Simulation summary

Cl interstitial in amorphous In-Ga-O (In:Ga = 3:1), for EF at the CB minimum and ½Cl2 as the reservoir, at the position where Cl settles at charge -1 as chloride, with bond distances to In of 2.63, 2.72 and 2.84 Å by r²SCAN (remark: a learned potential made the glass; not checked against measurements; one site in one model) -> formation energy at charge -1 -0.09 eV
SiFCH3 adsorbate on Ru/Si-terminated RuSi(110) in the CsCl structure by optB88-vdW//rev-vdW-DF2 (remark: the same calculation in rev-vdW-DF2 missed its lab check) -> formation energy referenced to gas-phase CH4, SiH4, HF and H2 -1.95 eV
adsorbed AlH(N(CH3)3) on Al3Sc(111) with Al/Sc termination by RPBE//rev-vdW-DF2 (remark: the same calculation in rev-vdW-DF2 missed its lab check) -> energy of formation from Al(s), CH4(g), NH3(g) and H2(g) 2.86 eV
CCCHCC on the Al/Ni-terminated (110) surface of NiAl by r²SCAN+rVV10//rev-vdW-DF2 (remark: the same calculation in rev-vdW-DF2 missed its lab check) -> formation energy (reference species: CH4(g), H2(g)) 9.02 eV
Nb(N(CH3)2)3(ads) on NbSi2(10-12) (Si termination) by r²SCAN+rVV10//rev-vdW-DF2 (remark: the same calculation in rev-vdW-DF2 missed its lab check) -> energy of formation from Nb(s), CH4(g), NH3(g) and H2(g) 2.83 eV
N(CH3)2(ads) on TiSi(210) (Si-term., b < c < a) by RPBE//rev-vdW-DF2 (remark: the same calculation in rev-vdW-DF2 missed its lab check) -> formation energy taking CH4(g), NH3(g) and H2(g) as reference states 2.21 eV
adsorbed Ti(CH3NCH2)(N(CH3)2)Cl2 on the Al-terminated Al3Ti(110) surface by RPBE//rev-vdW-DF2 (remark: the same calculation in rev-vdW-DF2 missed its lab check) -> formation energy with Ti(s), CH4(g), NH3(g), HCl(g) and H2(g) as reference species 1.47 eV
F interstitial in amorphous In-Ga-O (In:Ga = 2:1), site of a threefold-coordinated fluoride anion at charge -1, F–In distances of 2.13, 2.25 and 2.45 Å, Fermi energy at the conduction band edge, with respect to ½F2 by DD-PBE0 (remark: a learned potential made the glass; not checked against measurements; one site in one model) -> formation energy at charge -1 -3.24 eV